First-principles data

At the r²SCAN+rVV10//rev-vdW-DF2 level, the elementary step MoO2I2* → MoO2I* + I* on B-covered Mo(110) with 23.2 preadsorbed B atoms per nm² (1.12 nm² cell) (remark: the same calculation in rev-vdW-DF2 missed its lab check on clean surfaces' barriers; the path may rise further; only an estimate, as no saddle converged) shows an E_a from the adsorbed reactant of 0.21 eV and an apparent activation energy relative to the gas-phase reactant of -1.53 eV.

At the rev-vdW-DF2 level, CH3NH2(ads) → CH2NH2(ads) + H(ads) on the Ru(10-11) surface (remark: this method missed its lab check) shows an E_a from the adsorbed reactant of 0.58 eV and an apparent activation energy relative to the gas-phase reactant of -0.84 eV.